hexagonal wurtzite Al₀.₆₇Sc₀.₃₃N(0001) slab between the Ti-terminated (111) surfaces of two TiN electrodes shorted together, 8 cation planes thick, ordered alloy with zigzag chains of the rarer cation, rock-salt TiN strained to fit the film, single domain, with Y in place of all the outermost cations at its top interface, polarized toward the top interface, planes counted from the interface that the polarization points away from; r2SCAN+rVV10 (remark: not checked against measurements; the electrode is strained by up to 5.6%; an interface reacted); layer-averaged cation Bader charge (cation layer 7) 1.58 e; layer-averaged cation Bader charge (cation layer 8) 1.48 e
bare, distorted (100) surface of cubic TaN, surface Ta atom (bonded to 5 N, and to Cl of the adsorbate; 0.6 Å below the adsorbate-free surface's top heavy atom) beside intact adsorbed AlMe2Cl, adsorbed at an areal density of 0.65/nm²; r2SCAN on r2SCAN+rVV10 geometries (remark: the thin slab distorts; the surface is metastable, as it has a lower form); ground-state partial charge on Ta from Bader analysis 1.74 e; final-state Bader charge of Ta, including the core-hole charge 1.23 e
O-site C with added H close to the a-Al₂O₃/a-InGa₃Zn₂O₈ interface, in the amorphous InGa₃Zn₂O₈, 5.9 Å away from interface 1; r2SCAN (remark: one site in one model; includes a wider rearrangement of the stack; an unsure charge correction; the passivant doesn't stay bonded at the defect; its depth differs with its charge; not checked against measurements); ΔE of the passivation reaction with H₂ molecules as reference, EF = midgap of a-InGa₃Zn₂O₈ (ΔE < 0 exothermic) -1.20 eV
amorphous Ga-Zn oxide (Ga:Zn = 1:1), Ga atom (bonded to 4 O at 1.80 to 1.84 Å), defect-free, quenched sample 8; LAK on r2SCAN geometries (remark: such values missed their lab check; a learned potential made the glass); NQCC C_Q for Ga-71 -7.7 MHz
amorphous In-Ga-Zn oxide (In:Ga:Zn = 1:3:6), 15 O atoms (those within 4 Å of the defect) at an O vacancy holding one H (charge -1; as H on metal; the missing O was bonded to 1 In, 1 Ga and 2 Zn; nearest metals Zn at 1.5 Å, Ga at 1.7 Å, Zn at 2.0 Å, In at 2.6 Å and Ga at 3.5 Å); r2SCAN (remark: not checked against measurements; a learned potential made the glass; metals trap two of the electrons, and in HSE06 such forms are almost never as stable as charge +1; without the cell's charged background, about 0.2 eV higher per unit of positive charge); average defect-induced change in the initial-state O 1s binding energy of the same atoms -0.15 eV
Ta in P4₂/mnm, H interstitial migration; r2SCAN+rVV10 on rescaled r2SCAN geometries (remark: the same calculation in r2SCAN missed its lab check on activation energies); Em along [001] (no ZPE) 0.50 eV; migration energy Em along [001] including r2SCAN ZPE 0.48 eV
reaction HI* + Cl* → HCl* + I* on Ru(0001) precovered with 5.9 Cl per nm², surface cell area 1.02 nm²; harmonic transition-state theory on rev-vdW-DF2 (remark: this method missed its lab check on clean surfaces' barriers; the barrier may be too low, as DFT didn't follow the whole path; DFT didn't follow the whole path); log10 of the forward rate coefficient in s⁻¹ per surface site at 200 °C, for unit coverages of the reactants 5.8; log10 of the forward rate coefficient in s⁻¹ per surface site at 300 °C, for unit coverages of the reactants 6.9; log10 of the forward rate coefficient in s⁻¹ per surface site at 400 °C, for unit coverages of the reactants 7.7; log10 of the backward rate constant in site⁻¹ s⁻¹ at 300 °C and unit coverages 3.0
reaction CuO(Cp)* → CuO* + (Cp)* on Cu(111); harmonic transition-state theory on r2SCAN+rVV10//rev-vdW-DF2 (remark: the same calculation in rev-vdW-DF2 missed its lab check on barriers); log10 of the forward rate constant in s⁻¹ at 200 °C 6.5; log10 of the forward rate constant in s⁻¹ at 300 °C 7.6; log10 of the forward rate constant in s⁻¹ at 400 °C 8.4; log10 of the backward rate constant in site⁻¹ s⁻¹ at 300 °C and unit coverages 10.2
monoclinic P21/c Hf₀.₂₅Zr₀.₇₅O₂ doped with 3.12% Si on the cation sites, fully relaxed Zr₂₄Hf₇SiO₆₄ supercell, one special quasi-random structure; r2SCAN+rVV10 (remark: not checked against measurements); ΔE vs. Pca2_1 -34.6 meV per formula unit
non-crystalline Na₂Si₂O₅, one H2O molecule, lowest-energy interstitial site of one cell, centre 2.28 Å from the nearest pristine host atom, shortest contact with the host H···O 1.58 Å; PBE0-D3(BJ) on r2SCAN+rVV10 geometries (remark: not checked against measurements; a learned potential made the glass; bonds of the glass change; for the intact gas, which may also react with the glass); ΔE_sol (free gas → dissolved state, negative if exothermic) -1.14 eV
short-circuited Cr(001)/PbZr₀.₅Ti₀.₅O₃(001)/Cr(001) capacitor with a tetragonal P4mm film, 17 cation planes thick, ending in PbO, ordered alloy, bcc Cr strained to fit the film, abrupt single-domain model; r2SCAN+rVV10 (remark: the same calculation in HSE06 missed its lab check; sensitive to spin; a band edge is near the Fermi level in r2SCAN+rVV10, so carriers may spill into the film; electrons in the film probably pin an interface's barrier); electron barrier height for polarization directed away from the interface 0.12 eV; electron Schottky barrier height with polarization pointing toward the interface 0.33 eV; Schottky barrier for holes ΦBp (P away from the contact) 2.69 eV; depth of the valence-band maximum below the electrode Fermi level (P toward the interface) 2.48 eV
Al1 Rh1 in Pm3̄m, S interstitial migration; PBEsol on rescaled r2SCAN geometries (remark: not checked against measurements; the small cell strains the interstitial, raising its energy; the small cell strains the saddle, raising its energy); migration energy for three-dimensional diffusion excluding zero-point energy 0.61 eV; 3D diffusion barrier with r2SCAN zero-point correction 0.60 eV
precursor complex in the gas-phase ligand metathesis of TaH₃Br₂ with AlH₃ giving TaH₄Br and AlH₂Br, multiplicity: singlet; r2SCAN-D4//ωB97X-D3(BJ) (remark: not checked against measurements); ΔH(298 K) relative to separated reactants -165.3 kJ/mol
(011̄2) InF₃ surface, ligand transfer F* + SiCl4 → Cl* + SiFCl3, which hands Cl to a top In atom (originally bonded to 6 F; already with 2 Cl in place of as many F), 1.17 nm² surface cell; r2SCAN+rVV10; zero-point correction to the adsorption energy before reaction 0.02 eV
amorphous Ga-Zn mixed oxide with a molar Ga-to-Zn ratio of 5:1, O atom (bonded to 2 Ga and 1 Zn; 2.78 Å from the defect) at an O vacancy with one H 2.2 Å away (charge -1; as H on metal; the missing O was bonded to 2 Ga and 1 Zn; the metals nearest to the vacant site are Ga at 1.4 Å, Ga at 1.6 Å, Zn at 2.4 Å, Ga at 2.7 Å and Zn at 3.1 Å); HSE06 on r2SCAN geometries (remark: such values missed their lab check; a learned potential made the glass; metals trap two of the electrons); ¹⁷O quadrupole coupling C_Q (eQV_zz/h) 6.05 MHz
amorphous In-Zn mixed oxide with a molar In-to-Zn ratio of 2:1, O atom (bonded to 4 In; 2.98 Å from the defect) at interstitial H (charge -1; as H on metal; nearest metals In at 1.9 Å, In at 2.0 Å, Zn at 2.9 Å, In at 3.1 Å and In at 3.1 Å); r2SCAN (remark: such values missed their lab check; a learned potential made the glass; usually not the lowest form at this charge; the sign means little, as η is near 1); ¹⁷O quadrupole coupling C_Q (eQV_zz/h) 1.77 MHz; electric-field-gradient (EFG) asymmetry η 0.94
beta-Ga2O3 in C2/m, Ca on Ga's site next to interstitial H, on the Ga site with 6 O neighbours at a mean 2.00 Å, net spin 1 μB at charge +1 and 0 μB at charge 0; DD-r2SCAN (remark: such values missed their lab check); free-to-bound emission linewidth at 0 K (electron capture in charge state +1) 0.59 eV
amorphous oxide with a metal composition of In:Ga:Zn = 2:1:1, In atom (bonded to 6 O; 3.75 Å from the defect) at an O vacancy with one H 3.4 Å away (charge -1; as H on metal; the missing O was bonded to 3 In and 1 Zn; the metals nearest to the vacant site are Ga at 1.6 Å, In at 1.7 Å, In at 2.4 Å, Zn at 3.0 Å and In at 3.6 Å); LAK on r2SCAN geometries (remark: such values missed their lab check, which had only other elements; a learned potential made the glass; metals trap two of the electrons, and in HSE06 such forms are almost never as stable as charge +1; the sign means little, as η is near 1); C_Q (e²qQ/h) of ¹¹⁵In 140 MHz
freestanding Hf₀.₅Zr₀.₅O₂ membrane with (011) faces and 8 cation layers, derived from the polar oIII polymorph (Pca2_1), polarization along the c axis, alternating Hf/Zr layers, coverage of 1 NH₃ per 37 Å² on each surface; one-shot HSE06 on r2SCAN+rVV10 orbitals and geometries (remark: not checked against measurements; the bare film is only metastable; it may have no barrier to the lower form; sensitive to the arrangement of H; only metastable); ionization potential change ΔI compared with the bare slab (bulk valence band top to vacuum level, both faces averaged) 0.33 eV
In-deficient site (V_In) with added H close to the a-HfO₂/a-In₂O₃ interface, in the amorphous In₂O₃, 0.8 Å away from interface 1; HSE06 (remark: one site in one model; shallow levels aren't counted; includes a wider rearrangement of the stack); equilibrium charge state for EF = E_VBM of a-In₂O₃ 3 e; q at EF = E_CBM of amorphous In₂O₃ -2 e
H-terminated Si(111) (initially one H per surface Si) with 7.8 H atoms per nm² replaced by Br, recoil ejection of SiBr from the surface, 16.16 eV of recoil energy imparted along the outward normal to the entire SiBr moiety, attached via 3 Si–Si bonds with its Si lying 2.23 Å beneath the topmost atom, 1.15 nm² simulation cell, 0 K, single run; r2SCAN molecular dynamics; sum of the sphere-projected local magnetic moments on the SiBr at 9.69 fs 0.00 μ_B; sum of the sphere-projected local magnetic moments on the SiBr at 19.92 fs 0.00 μ_B; sum of the sphere-projected local magnetic moments on the SiBr at 30.5 fs 0.00 μ_B; sum of the sphere-projected local magnetic moments on the SiBr at 41.6 fs 0.25 μ_B; sum of the sphere-projected local magnetic moments on the SiBr at 55.24 fs 0.12 μ_B; sum of the sphere-projected local magnetic moments on the SiBr at 67.69 fs 0.11 μ_B
HfO₂/SiO₂/Si(110), O atom (bonded to 1 Si at 1.62 Å and 1 Hf at 2.06 Å with an angle of 137°; 2.1 Å from the defect's centre; 0.3 Å into the amorphous HfO2 from the SiO2/HfO2 interface nearest the channel's upper face) at an O vacancy (charge +2; 0.9 Å into the amorphous HfO2 from the SiO2/HfO2 interface nearest the channel's upper face) in a stack; r2SCAN ΔSCF on HSE06 geometries (remark: atoms' shifts narrowly missed their lab check; one small model of the interface; includes a wider rearrangement of the stack; a final state kept from drawing electrons into an empty level); O 1s binding energy shift with respect to the same atom without the defect 0.06 eV
baddeleyite-type HfO₂, (V_O + V_O) complex, O sites: CN = 3 to Hf, d_avg = 2.08 Å, and CN = 3 to Hf, d_avg = 2.08 Å, M = 1 μB (q = +3), 0 μB (q = +2); HISS (remark: the pair isn't bound at some charges; the host also self-traps holes; such values missed their lab check); vertical PL energy, valence band hole captured by the defect at q = +2 2.95 eV; E_abs for hole photoemission to the valence band from q = +3 (vertical) 5.02 eV
zincblende SiGe, Cuᵢ center, atomically ordered alloy, net magnetization 0 μB/cell (q = +1), 1 μB/cell (q = 0); r2SCAN (remark: such values missed their lab check); free-to-bound emission linewidth at 0 K (electron capture in charge state +1) 0.05 eV; PL FWHM (0 K, hole capture, initial charge 0) 0.05 eV